Simulation summary

r2SCAN+rVV10 run on clean (001) face of TiSi₂ in the C54 structure, surface Si atom (bonded to Si and 4 Ti, and to Ti of the adsorbate; 0.1 Å below the adsorbate-free surface's top heavy atom; one of 2 alike) beside intact adsorbed TiF4, coverage 0.64 per nm² (remark: the thin slab distorts; the surface is metastable, as it has a lower form) finished: d(Si–Si) = 2.51 Å, min. Si-Ti bond distance = 2.51 Å, longest Si–Ti bond = 2.77 Å, substrate–adsorbate bond distance d(Si–Ti) = 2.64 Å
RPBE on r2SCAN+rVV10 geometries run on tetragonal PbTiO₃ (001) (space group P4mm) grown on SrO-terminated SrRuO₃(001) and capped by SrO-terminated SrMoO₃(001), in short circuit, 17 cation planes thick, ending in TiO2, cubic perovskite SrRuO3 and cubic perovskite SrMoO3 strained to fit the film, abrupt single-domain model, polarized away from the top interface (remark: the same calculation in HSE06 missed its lab check; carriers spilled into the film in r2SCAN+rVV10, so barriers and fields reflect a pinned band edge, not the interface) finished: n-type SBH (polarization away from the interface) = 0.68 eV, n-type SBH (polarization into the interface) = -0.37 eV, hole barrier Φ_h at the interface with negative bound polarization charge = 1.05 eV, hole injection barrier at the electrode to which the polarization points = 2.10 eV
r2SCAN+rVV10 run on single Ge adatom on uncoated GaN(10-10) (remark: this method missed its lab check on barriers; a lower site may have been missed; the adatom is metastable, as it's lower once it enters or rearranges the surface; assumes that the spin changes freely along the path) finished: activation energy for adatom hopping along the easiest direction = 0.468 eV
DD-r2SCAN run on AlN (aluminium nitride), (B_{Al}–S_{N}) defect complex, in its lowest form at each charge (remark: not checked against measurements) finished: E(1+/1-) - E_VBM = 5.71 eV, pressure coefficient of the (+1/-1) transition level relative to the valence band maximum = 15 meV/GPa, pressure coefficient of the (+1/-1) transition level relative to the conduction band, as depth below the CBM = 28 meV/GPa
HSE06 on r2SCAN geometries run on Si (elemental silicon) (Fd-3m), Cu on Si's site at the Lomer edge dislocation, Burgers vector 1/2⟨110⟩, line along ⟨110⟩, glide plane (001), core structure: 5/7 ring, one defect per 15.4 Å of line (remark: not checked against measurements; the crystal between the cell's cores is strongly sheared) finished: thermodynamically stable defect charge state at the core, midgap Fermi level = -1 e, most stable charge state in the bulk with the Fermi level at mid-gap = -1 e, charge transition level ε(0/-1) at the dislocation core, relative to the bulk VBM = 0.51 eV, bulk defect level (+1/0) above E_v = 0.17 eV, bulk defect level (0/-1) above E_v = 0.45 eV, bulk defect level (-1/-2) above E_v = 0.97 eV
r2SCAN+rVV10 run on surface-hydroxylated (0001) α-Al₂O₃ (areal density of bridging OH = 15.3 nm⁻²), N atom (bonded to 2 C and Ga; accepting an H bond from O; one of 3 alike) of intact adsorbed Ga(NMe2)3, coverage 0.73 per nm² finished: min. N-C bond distance = 1.45 Å, longest N–C bond = 1.46 Å, r(N-Ga) = 1.91 Å, H···acceptor distance of the hydrogen bond accepted from O = 1.66 Å, height above the topmost non-hydrogen atom of the adsorbate-free surface = 2.5 Å
LDA on r2SCAN+rVV10 geometries run on a free-standing (010) film of 6 cation layers cut from polar orthorhombic (Pca21) Hf0.5Zr0.5O2, polar axis c, Hf and Zr in alternate planes, 2×1 cell, bare, doped with 1 La for Hf and 1 interstitial H per 53 Å² cell, dopants in the second cation layer (remark: not checked against measurements) finished: energy of solution of hexagonal La₂O₃ with uptake of H₂O and formation of monoclinic HfO₂ = -1.286 eV per La, doping-induced change in the vacuum level difference (dopant-side surface minus opposite surface) = -0.03 eV
G0W0@r2SCAN + r2SCAN relaxation energies run on rhombohedral barium metatitanate, Ru_{Ti} center (remark: less sure for a partly filled d or f shell; a charge may not be stable; the host's gap is unsure; not converged with the cell's size; not checked against measurements) finished: E(1-/2-) - E_VBM = 2.77 eV
r²SCAN run on cubic yttrium sesquioxide (Ia-3), Ruᵢ center, in the lowest form on its migration path (remark: the supercell may bias an open shell's anisotropy; not checked against measurements) finished: minimum principal component of the elastic dipole tensor, charge state +2, Fermi level at the valence band maximum (positive for expansion) = 3.9 eV, intermediate principal value of the elastic dipole tensor (positive = expansive) for charge state +2, Fermi level at the VBM = 3.9 eV, most positive principal value of the elastic dipole tensor for charge state +2, Fermi level pinned at the VBM (positive for an expansive defect) = 11.1 eV
PBEsol + Landauer transport run on Mg at the symmetric tilt GB in hcp Ru with boundary plane (20-21) and tilt axis [1-210], substituting for Ru, 4.18 solute atoms per nm² (remark: the same calculation in r2SCAN missed its lab check on pure metals' clean boundaries; may not be converged) finished: additional specific resistance due to the solute = 0.324 fΩ m², areal resistance = 0.796 fΩ m², mean reflection coefficient for electrons = 54.3 %, Landauer–Büttiker conductance per unit area = 0.6823 ×10¹⁵ S/m²
HSE06 run on Mg1 Se8 Zn7 (F-43m), Asᵢ center, an ordered alloy, with the pure elements as reservoirs (remark: a lower state may be missing; the guest may have taken a host atom's site; not checked against measurements) finished: formation energy E_f of the defect with charge +3 for a Fermi level at the top of the valence band = 1.17 eV
HSE06-D3(BJ) on r2SCAN+rVV10 geometries run on one O atom on free-standing graphene with a Stone-Wales defect (remark: r2SCAN+rVV10 missed the one such barrier measured; bonds of the sheet break open; only between two bound sites, not for getting free; partly strain, at r2SCAN+rVV10's lattice constant) finished: ΔE‡ for passage through the sheet (from the landing site) = 2.24 eV
r2SCAN+rVV10 run on a bilayer of α-In2Se3-type In2S3 (fourfold side down) on α-In2Se3-type In2S3 (fourfold side up) sliding from AcBbA BcCaB to AcBbA CaAbC stacking, under a vertical pressure of 1 GPa, sites lettered from the bottom, anions in capitals (remark: not checked against measurements) finished: unsigned potential step across a free-standing α-In₂Se₃-type In₂S₃ layer on this lattice = 1.64 V, 2D stiffness coefficient C11 of a single layer = 87.1 N/m, 2D stiffness coefficient C12 of a single layer = 32.7 N/m
r2SCAN+rVV10 run on hydroxylated monoclinic HfO2(-111), with 2.3 terminal OH and 2.3 bridging OH per nm², band of the bend of OH bonded to two Hf (mixed with the skeletal bend at Mo bonded to five F and two O; symmetric Mo-F stretch of F bonded to Hf and Mo; the lower in wavenumber of 2 such; one mode per cell) at the reacting site before the step O-MoF5* + H2O → O-MoF4(OH)* + HF (earlier: MoF6 binds at O-H and loses F as HF), 1.3 nm² cell (remark: other bonds also changed, which the equation doesn't show; less sure, as it couples to atoms that were held) finished: relative contribution of the named vibration to the band = 38 %
r²SCAN run on single interstitial Sn atom in a-WN, relaxed from the largest voids, mean over sites (remark: not checked against measurements; a learned potential made the glass; an estimate, as the glass settled further at some sites; the glass settled further at some sites) finished: solution energy referenced to bulk Sn = 2.13 eV
r2SCAN with HSE06 band edges run on Mg1 Se4 Zn3 (P-43m), P_{Mg} center, an ordered alloy (remark: the host's gap may be too narrow) finished: E(1+/0) - E_VBM = 1.74 eV, E_CBM - E(1+/0) = 0.90 eV, E(0/1-) - E_VBM = 2.13 eV, E_CBM - E(0/1-) = 0.50 eV